Simulation summary

We ran derived from HSE06, and from the study of doping limits (r2SCAN, against HSE06's band edges) on pyrite PtP₂ and found that its energy span from the hole-doping limit to the electron-doping limit is 3.55 eV. We ran RPBE on orthorhombic Hf₄N(001) surface [#53] and found that its ΔE_CO* (RPBE) is -2.64 eV. When tetragonal Mn₅Si₂(100) surface [#92] is calculated with DFT-r2SCAN, the surface energy is 1.70 J/m². We ran r2SCAN+rVV10 on monoclinic Nb₂Te₂S(101̄) surface [#11] and found that its surface energy is 0.15 J/m². We ran DFT-r2SCAN on the (001) surface of CuNiSbS3 [P212121] (no spin) and found that its surface energy is 0.32 J/m². When orthorhombic Ni₅LaAs₃ [#63] is calculated with DFT-r2SCAN, the net magnetic moment μ is 0.00 μB/atom. We ran DFT-r2SCAN on the (101) surface of Ca2MnGaO5 [Ima2] and found that its surface energy is 1.31 J/m². We ran r2SCAN+rVV10 on tetragonal ordered Mg₀.₅Cd₀.₅GeP₂ [#82] and found that its bulk modulus B is 75 GPa. When tetragonal AlNaTe₂ [#140] is calculated with the study of doping limits (r2SCAN, against HSE06's band edges), the n-type doping limit below the CBM is 0.84 eV, the Fermi-level limit for hole doping, measured upward from the top of the valence band is -0.14 eV and the lower of the n-type and p-type doping limits is -0.14 eV. We ran DFT-r2SCAN on tetragonal GaFe [#123] and found that its net magnetic moment μ is 0.00 μB/atom. We ran G0W0 from r2SCAN on calcite-type InBO₃ (start: r²SCAN) and found that its min. Eg^dir (G0W0, r2SCAN start) is 6.07 eV and its minimum direct gap minus fundamental gap from G0W0 on top of r2SCAN is 0.50 eV. We ran DFT-r2SCAN on monoclinic RuSc₂₃Y₈O₄₈ [#3] (remark: the magnetic order is undecided) and found that its net magnetic moment μ is 0.01 μB/atom. We ran DFT-HSE06 on CdSiP2 [I-42d] and found that its p-type Fermi surface complexity factor calculated with the HSE06 hybrid functional is 1.0, its mh* in the lightest direction (HSE06) is 0.32 m_0, its mh* in the heaviest direction (HSE06) is 0.56 m_0, its minimum vertical separation between the two highest valence bands near the VBM (HSE06) is 0.19 eV, its assured Nv*K* for holes (HSE06) is 0.9 and its assured DOS mass md* for holes from HSE06 is 0.43 m_0. When Ba2PtTe [Fm-3m] is calculated with DFT-r2SCAN, the ΔHf is -1.29 eV atom⁻¹. When orthorhombic Sc₃BO₆ [#62] is calculated with HSE06+D3, the net magnetic moment μ is 0.00 μB/atom. When triclinic MoMgO₄ [#2] is calculated with DFT-r2SCAN, the r2SCAN electronic dielectric constant is 4.47. We ran DFT-r2SCAN on hexagonal Fe₃Zr₂Si(0001) surface [#194] and found that its surface energy is 2.48 J/m². When PbTe (Fm-3m) is measured, the density is 8.24 g/cm³ (rock-salt) and the cohesive energy is 465 kJ/mol (heats of formation). When altaite (PbTe) is calculated with r2SCAN+rVV10, the density is 8.10 g/cm^3, the energy relative to competing phases is -283 meV/atom and the cohesive energy is 3.27 eV atom⁻¹. We ran DFT-r2SCAN on YRu2 [P63/mmc] and found that its bulk modulus B is 177 GPa. When CdCu₂ Laves phase(101̄0) surface [#194] is calculated with DFT-r2SCAN, the r²SCAN adsorption energy of H₂O is -0.47 eV, the r²SCAN adsorption energy of NH₃ is -0.84 eV and the adsorption energy of H₂O relative to that of NH₃ at the r²SCAN level is 0.373 eV. When monoclinic Nb₂Te₂Se [#12] is calculated with r2SCAN+rVV10, the density is 7.50 g/cm^3, the energy relative to competing phases is 15 meV/atom, the cohesive energy is 4.96 eV atom⁻¹ and the density of states at the Fermi level is 0.31 per eV per atom. When trigonal AlCaNaF₆ [#163] is calculated with DFT-HSE06, the computed energy gap is 9.60 eV. When orthorhombic Al₆Cu₅(001) surface [#71] is calculated with DFT-r2SCAN, the surface energy is 0.98 J/m². When triclinic ReTe₂ [#2] is calculated with evGW0 from r2SCAN, the minimum direct band gap (evGW0) is 1.42 eV. When the (110) surface of Y12Ag5In [Immm] is calculated with DFT-r2SCAN, the WF is 3.34 eV. We ran DFT-r2SCAN on trigonal CuCoSb₂ [#164] and found that its density is 8.51 g/cm^3, its energy relative to competing phases is 92 meV/atom, its cohesive energy is 3.41 eV atom⁻¹ and its density of states at the Fermi level is 0.64 per eV per atom. We ran DFT-r2SCAN on monoclinic HgNO₃ [#4] and found that its G-modulus is 7 GPa and its E is 18 GPa. We ran DFT-r2SCAN on TiCu3 [P4/nmm] and found that its average volume per atom is 12.9 Å³ per atom. We ran r2SCAN+U on orthorhombic WInO₄ [#65] and found that its computed energy gap is 2.06 eV. When monoclinic Ti₆C₃N₂H(131) surface [#12] (slab: large) is calculated with the study of adsorption in BEEF-vdW (on RPBE's structures), the BEEF-vdW error estimate for E_ads(H) is 0.10 eV. We ran r2SCAN+rVV10 on monoclinic Dy₂Tb₃Se₆ [#12] and found that its density is 7.63 g/cm^3, its energy relative to competing phases is 0 meV/atom and its density of states at the Fermi level is 0.37 per eV per atom. When the (111) surface of NiPtAl2 [P4/mmm] (no spin) is calculated with DFT-r2SCAN, the WF is 4.71 eV.